Calculations on SiHCl2(ads) on TaSi2(10-12) (Si-term., 3.9 N(CH3)2/nm² preadsorbed) (slab cell with a surface area of 1.53 nm²) with rev-vdW-DF2 (remark: this method missed its lab check on clean surfaces; the layer rearranges into a higher form than its reference, and a lower one may exist; an adsorbed state may be short-lived) yield a shift in adsorption energy vs. the clean surface (positive if weaker) of 0.73 eV.
With rev-vdW-DF2, we obtain for AlH(CH3) adsorbed on Al-terminated RuAl(100) precovered with 2.5 Me-amd per nm² (1.61 nm² cell, Me-amd: N,N'-dimethylacetamidinate) (remark: this method missed its lab check on clean surfaces; the clean surface's cell may differ in width) a shift in adsorption energy vs. the clean surface (positive if weaker) of -0.12 eV.
With r2SCAN+rVV10//rev-vdW-DF2, we obtain for atomic H adsorbed on Ru(0001) precovered with 1.9 (MeCp) per nm² (slab cell with a surface area of 1.59 nm²) (remark: the same calculation in rev-vdW-DF2 missed its lab check on clean surfaces; the clean surface's cell may differ in width) a shift in adsorption energy vs. the clean surface (positive if weaker) of -0.04 eV.
With rev-vdW-DF2, we obtain for CH2CH2I adsorbed on Ir(111) precovered with 1.9 hfac per nm² (1.61 nm² cell, hfac: hexafluoroacetylacetonate) (remark: this method missed its lab check on clean surfaces; the clean surface's cell may differ in width) a shift in adsorption energy vs. the clean surface (positive if weaker) of 0.06 eV.
With rev-vdW-DF2, we obtain for HCOO adsorbed on the (111) face of rhodium with an existing adlayer of 1.9 EtCp/nm² (slab cell with a surface area of 1.57 nm²) (remark: this method missed its lab check on clean surfaces; the clean surface's cell may differ in width) a shift in adsorption energy vs. the clean surface (positive if weaker) of -0.06 eV.
With r2SCAN+rVV10//rev-vdW-DF2, we obtain for MoBr4 on the (110) surface of molybdenum precovered with 10.7 hydrogen atoms per nm² (slab cell with a surface area of 1.12 nm²) (remark: the same calculation in rev-vdW-DF2 missed its lab check on clean surfaces; it may split as it lands; an adsorbed state may be short-lived) a shift in adsorption energy vs. the clean surface (positive if weaker) of 1.47 eV.
With rev-vdW-DF2, we obtain for MoF5(ads) on Mo3Si(110) (Si-term., 5.9 CH3/nm² preadsorbed) (slab cell with a surface area of 1.35 nm²) (remark: this method missed its lab check on clean surfaces; the layer rearranges into a higher form than its reference, and a lower one may exist; an adsorbed state may be short-lived) a shift in adsorption energy vs. the clean surface (positive if weaker) of 0.91 eV.
Calculations on SiH3SiH2SiH2 coadsorbed with a pre-existing acetylacetonate adlayer (1.9 acac per nm²) on a Ni/Si-terminated NiSi(111) slab (1.54 nm² cell, acac: acetylacetonate) with optB88-vdW//rev-vdW-DF2 (remark: the same calculation in rev-vdW-DF2 missed its lab check on clean surfaces; the clean surface's cell may differ in width) yield a shift in adsorption energy vs. the clean surface (positive if weaker) of 0.07 eV.